## diamond-cubic germanium, P substitutional neighboring a Bi substitutional (P_Ge–Bi_Ge), at the measured lattice, charge 0, atom: Ge with 1 P at 2.36 Å and 3 Ge at 2.45 to 2.47 Å, 2.4 Å from the defect
HSE06 ΔSCF on r2SCAN geometries results
remark: such values missed their lab check; one k-point can split like atoms by about 0.3 eV
core-level Ge 2p binding-energy shift (relative to the perfect crystal): 0.14 eV

## corundum (alumina), La-on-Al substitution neighboring a Ge-on-Al substitution (La_Al–Ge_Al), charge +1, atom: Ge with 6 O at 1.88 to 1.93 Å, part of the defect
r2SCAN ΔSCF results
remark: such values missed their lab check
core-level Ge 2p binding-energy shift (relative to Ge on Al's site at charge +1): -0.31 eV
initial-state part of the Ge 2p shift (relative to Ge on Al's site at charge +1): -0.29 eV
final-state (screening) part of the Ge 2p shift (relative to Ge on Al's site at charge +1): -0.02 eV